crystal & method & remark & result \\
\hline
tetragonal CdGeAs$_{2}$(101) with a cubic TaN(100) overlayer & r2SCAN+rVV10 & this method failed a lab check: work of separation & W$_{sep}$ 0.97 J m⁻² \\
Pmc21 AlInN2(010) [wurtzite (10-10)] on Fm-3m TmN(100) & r2SCAN+rVV10 & - & W$_{sep}$ 1.35 J m⁻²; shortest interatomic distance across the interface 2.33 Å; interfacial dipole energy 0.80 eV \\